Computed values

| formula | space group | system | functional | remark | result |
|---|---|---|---|---|---|
| beta-NaFeO2-type CdGeN₂ | - | (010) facet, 6.9 Å film | HSE | - | average distance from each atom to its closest neighbor 1.895 angstrom; film thickness (nucleus to nucleus) 5.790 angstrom; minimum interatomic distance 1.758 angstrom |
| Mn2 Ni1 Pt6 | Fmmm, No. 69 | (001) facet, 17.4 Å film | GGA-PBEsol | not the ground state | average distance from each atom to its closest neighbor 2.598 angstrom; film thickness (nucleus to nucleus) 15.43 angstrom; minimum interatomic distance 2.559 angstrom |
| RuIr5Ga4 | P4/mmm | (101) surface, 11.2 Å film | r²SCAN | - | average distance from each atom to its closest neighbor 2.508 angstrom; film thickness (nucleus to nucleus) 10.66 angstrom; minimum interatomic distance 2.425 angstrom |
| Ca2 S4 Sn1 | Pbam, No. 55 | (100) facet, 7.0 Å film | HSE | - | average distance from each atom to its closest neighbor 2.587 angstrom; film thickness (nucleus to nucleus) 6.580 angstrom; minimum interatomic distance 2.438 angstrom |
| In2SnTeO8 | Cmmm | (010) surface, 7.0 Å film | HSE | - | average distance from each atom to its closest neighbor 1.980 angstrom; film thickness (nucleus to nucleus) 6.283 angstrom; minimum interatomic distance 1.891 angstrom |
| Pu1 Sb1 | Fm3̄m, No. 225 | (001) facet, 12.3 Å film | GGA-PBEsol | - | average distance from each atom to its closest neighbor 3.058 angstrom; film thickness (nucleus to nucleus) 9.504 angstrom; minimum interatomic distance 3.035 angstrom |
| C1 O2 Ti6 | Pnnm, No. 58 | (001) facet, 17.8 Å film | r²SCAN | - | average distance from each atom to its closest neighbor 2.065 angstrom; film thickness (nucleus to nucleus) 16.32 angstrom; minimum interatomic distance 1.948 angstrom |
| In1 La1 Zn2 | - | (001)-cut slab, about 8 Å thick (on the ordered crystal's own axes), with Sn for the outermost In | GGA-PBEsol | - | average distance from each atom to its closest neighbor 2.791 angstrom; vertical distance between the top and bottom atoms 5.244 angstrom; d_NN between a substituted site and the rest of the film 2.884 angstrom |
| Al1 Ca2 Sr1 | - | (110)-cut slab, about 8 Å thick (on the ordered crystal's own axes), with Y for the outermost Ca | GGA-PBEsol | - | average distance from each atom to its closest neighbor 3.148 angstrom; vertical distance between the top and bottom atoms 6.086 angstrom; d_NN between a substituted site and the rest of the film 2.990 angstrom |
| Ti2PdNi2 | P4/mbm | (100) surface, 10.1 Å film | r²SCAN | - | average distance from each atom to its closest neighbor 2.465 angstrom; film thickness (nucleus to nucleus) 8.661 angstrom; minimum interatomic distance 2.360 angstrom |
| N5 Nb4 | I4/m, No. 87 | (100) facet, 3.4 Å film | r²SCAN | - | average distance from each atom to its closest neighbor 1.994 angstrom; film thickness (nucleus to nucleus) 2.836 angstrom; minimum interatomic distance 1.882 angstrom |
| Ba1 Ca4 Te5 | C2/m, No. 12 | (100) facet, 13.1 Å film | HSE | - | average distance from each atom to its closest neighbor 3.131 angstrom; film thickness (nucleus to nucleus) 12.77 angstrom; minimum interatomic distance 3.055 angstrom |
| Hf5 Rh4 Ru1 | - | (110)-cut slab, about 9 Å thick, with Co for the outermost Rh | GGA-PBEsol | - | average distance from each atom to its closest neighbor 2.615 angstrom; vertical distance between the top and bottom atoms 6.864 angstrom; d_NN between a substituted site and the rest of the film 2.460 angstrom |
| As1 Au1 Te1 | C2/m, No. 12 | (001) facet, 6.6 Å film | r²SCAN | - | average distance from each atom to its closest neighbor 2.549 angstrom; film thickness (nucleus to nucleus) 4.745 angstrom; minimum interatomic distance 2.473 angstrom |
| Rh2 Y1 Zn4 | P4₂/mnm, No. 136 | (001) facet, 10.3 Å film | r²SCAN | - | average distance from each atom to its closest neighbor 2.574 angstrom; film thickness (nucleus to nucleus) 8.288 angstrom; minimum interatomic distance 2.507 angstrom |
| Al2 Ge1 Se1 | I4̄2d, No. 122 | (110) facet, 4.1 Å film | r²SCAN | - | average distance from each atom to its closest neighbor 2.410 angstrom; film thickness (nucleus to nucleus) 3.018 angstrom; minimum interatomic distance 2.401 angstrom |